crystal; case; method; remark; contribution of the assigned motion to the band [%]
alpha-cristobalite SiO₂ (101) surface carrying 4.9 × 10¹⁴ single silanols/cm²; "band of the bend of OH bonded to Si (mixed with the Si-O stretch of OH bonded to Si; motion of the slab's own bonds; the 2nd highest in wavenumber of 3 such; one mode per cell) at the reacting site after the step Ge-O-H* + HfCl4 → Ge-O-HfCl3* + HCl (earlier: GeCl4 binds at O-H and loses Cl as HCl, then H2O replaces the grafted group's Cl with OH, releasing HCl (three times)), simulation cell of 1.6 nm²"; r²SCAN+rVV10; the product may have lower forms; 40
β-Si3N4(10-10) with 4.5 NH2 and 4.5 NH per nm²; band of the wag of NH2 bonded to Si (one mode per cell) at the reacting site after the step N-H* + SiMe3(NMe2) → N-SiMe3* + HNMe2, 1.3 nm² cell; r²SCAN+rVV10; "the product may have lower forms; less sure, as it couples to atoms that were held"; 67